Calculations on trigonal Zr$_2$Se$_3$ (P$\bar{3}$1c) with DFT (r2SCAN) yield a CIELAB lightness L* of 56, a redness (a*) of 2, a b* of -8 and a CIELAB chroma C* of 8.
Calculations on tetragonal ZnIn$_{14}$Sn (P4/mmm) with DFT (r2SCAN) yield a CIELAB lightness L* of 96, a redness (a*) of 0.00, a b* of 0.00 and a CIELAB chroma C* of 0.00.
With DFT (r2SCAN), we obtain for orthorhombic Hf$_4$PdC$_2$ (Cmcm) a CIELAB lightness L* of 72, a redness (a*) of 4, a b* of 5 and a CIELAB chroma C* of 6.
With DFT (r2SCAN), we obtain for tetragonal MnNiRhSn (I$\bar{4}$m2) a CIELAB lightness L* of 73, a redness (a*) of -4, a b* of 5 and a CIELAB chroma C* of 6.
With r2SCAN+rVV10, we obtain for NiCo2Se6 (C2/m) a CIELAB lightness L* of 76, a redness (a*) of -2, a b* of -1 and a CIELAB chroma C* of 2.
With DFT (r2SCAN), we obtain for orthorhombic La$_3$Zn$_2$Al$_9$ (Immm) a CIELAB lightness L* of 83, a redness (a*) of 1, a b* of -1 and a CIELAB chroma C* of 1.
Calculations on alpha-PdBi$_2$ (C2/m) with DFT (r2SCAN) yield a CIELAB lightness L* of 84, a redness (a*) of 0.00, a b* of 0.00 and a CIELAB chroma C* of 0.00.
Calculations on Cu2Au3Ga (Cmmm) with DFT (r2SCAN) yield a CIELAB lightness L* of 84, a redness (a*) of 9, a b* of 11 and a CIELAB chroma C* of 14.
With DFT (r2SCAN), we obtain for hexagonal SrAg$_3$Cd$_2$ (P6/mmm) a CIELAB lightness L* of 89, a redness (a*) of 2, a b* of 10 and a CIELAB chroma C* of 10.
With DFT (r2SCAN), we obtain for orthorhombic Rh$_2$HfSi (Cmcm) a CIELAB lightness L* of 77, a redness (a*) of 3, a b* of 3 and a CIELAB chroma C* of 4.
With DFT (r2SCAN), we obtain for trigonal NbW$_2$ (P$\bar{3}$m1) a CIELAB lightness L* of 79, a redness (a*) of 2, a b* of 3 and a CIELAB chroma C* of 3.
Calculations on hexagonal Sr$_2$NiAgAs$_2$ (P$\bar{6}$m2) with DFT (r2SCAN) yield a CIELAB lightness L* of 64, a redness (a*) of 3, a b* of -4 and a CIELAB chroma C* of 5.
Calculations on tetragonal Ni$_2$FeSi (P4/mmm) with DFT (r2SCAN) yield a CIELAB lightness L* of 85, a redness (a*) of -3, a b* of 6 and a CIELAB chroma C* of 7.
With DFT (r2SCAN), we obtain for cubic La$_3$Mg$_5$ (Im$\bar{3}$m) a CIELAB lightness L* of 81, a redness (a*) of -4, a b* of -1 and a CIELAB chroma C* of 4.
Calculations on orthorhombic La$_3$Ni$_2$Rh$_2$Ge$_4$ (Immm) with DFT (r2SCAN) yield a CIELAB lightness L* of 74, a redness (a*) of -1, a b* of 2 and a CIELAB chroma C* of 2.
With DFT (r2SCAN), we obtain for orthorhombic LaRh$_2$GeN (Cmcm) a CIELAB lightness L* of 76, a redness (a*) of -1, a b* of 2 and a CIELAB chroma C* of 2.
With DFT (r2SCAN), we obtain for PdInGa3 (P21/m) a CIELAB lightness L* of 90, a redness (a*) of -1, a b* of 0.00 and a CIELAB chroma C* of 1.
With DFT (r2SCAN), we obtain for tetragonal MgTiPt$_2$Bi$_2$ (I$\bar{4}$2d) a CIELAB lightness L* of 76, a redness (a*) of 1, a b* of -5 and a CIELAB chroma C* of 5.
With DFT (r2SCAN), we obtain for tetragonal SrNiSn (P4/nmm) a CIELAB lightness L* of 72, a redness (a*) of 3, a b* of 4 and a CIELAB chroma C* of 5.
With DFT (r2SCAN), we obtain for CuZn13 (C2/m) a CIELAB lightness L* of 92, a redness (a*) of 0.00, a b* of -1 and a CIELAB chroma C* of 1.
Calculations on hexagonal CaLaPd$_6$ (P$\bar{6}$m2) with DFT (r2SCAN) yield a CIELAB lightness L* of 74, a redness (a*) of -1, a b* of 2 and a CIELAB chroma C* of 2.
With DFT (r2SCAN), we obtain for hexagonal SrIr (P6$_3$/mmc) a CIELAB lightness L* of 70, a redness (a*) of -1, a b* of -2 and a CIELAB chroma C* of 2.
With DFT (r2SCAN), we obtain for ScHfZr4 (Immm) a CIELAB lightness L* of 79, a redness (a*) of -1, a b* of -3 and a CIELAB chroma C* of 3.
Calculations on orthorhombic Ag$_5$SiS$_4$ (Pmmn) with DFT (r2SCAN) yield a CIELAB lightness L* of 52, a redness (a*) of 3, a b* of -5 and a CIELAB chroma C* of 6.
Calculations on monoclinic La$_2$Pd$_6$Sb (C2/m) with DFT (r2SCAN) yield a CIELAB lightness L* of 74, a redness (a*) of 1, a b* of 3 and a CIELAB chroma C* of 4.
With DFT (r2SCAN), we obtain for orthorhombic PtCu$_5$Zn$_6$ (Immm) a CIELAB lightness L* of 89, a redness (a*) of 6, a b* of 28 and a CIELAB chroma C* of 28.
With DFT (r2SCAN), we obtain for orthorhombic ZrAgZn$_{10}$ (Pmmm) a CIELAB lightness L* of 80, a redness (a*) of -1, a b* of -5 and a CIELAB chroma C* of 5.
With DFT (r2SCAN), we obtain for rhombohedral ordered Sr$_{0.25}$Ca$_{0.75}$Zn$_2$ (R3m) a CIELAB lightness L* of 88, a redness (a*) of 6, a b* of 1 and a CIELAB chroma C* of 6.
Calculations on monoclinic Sr$_2$InSn$_2$ (C2/m) with DFT (r2SCAN) yield a CIELAB lightness L* of 77, a redness (a*) of -2, a b* of -5 and a CIELAB chroma C* of 6.
Calculations on rhombohedral LaSc$_2$Ag$_2$In$_2$ (R$\bar{3}$m) with DFT (r2SCAN) yield a CIELAB lightness L* of 77, a redness (a*) of -1, a b* of 4 and a CIELAB chroma C* of 4.
Calculations on orthorhombic Sc$_2$GaBi (Cmcm) with DFT (r2SCAN) yield a CIELAB lightness L* of 75, a redness (a*) of 0.00, a b* of 7 and a CIELAB chroma C* of 7.
With DFT (r2SCAN), we obtain for tetragonal Mg$_2$NiCu$_4$Zn (P4/mmm) a CIELAB lightness L* of 87, a redness (a*) of -1, a b* of 13 and a CIELAB chroma C* of 13.